First-principles data

A surface Hf atom (bonded to 5 O and F, and to F of the adsorbate; 3.2 Å below the adsorbate-free surface's top heavy atom) beside reacted ClF3 (split into ClF2 (on Hf) and F (on Hf)) on amorphous HfO2 surface with F at an areal density of 6.7 atoms/nm² (coverage 0.84 per nm²) was studied in HSE06 ΔSCF on r2SCAN+rVV10 geometries (remark: its lab check passed, but had no case like this; one small patch, and a learned potential made the glass; the surface is metastable, as it has a lower form; other products may be lower; less sure for a transition metal in a compound), where its Hf 4f7/2 core-level shift with respect to the substrate line equals 0.62 eV.